Computed values

rhombohedral ZnCd3STe3 (space group R3m)
functional: SCAN
remark: doubtful: it includes the strain energy of another functional's geometry
ΔE_mix vs. P-43m Cd4STe3 and P-43m Zn4STe3: 7.84 meV atom⁻¹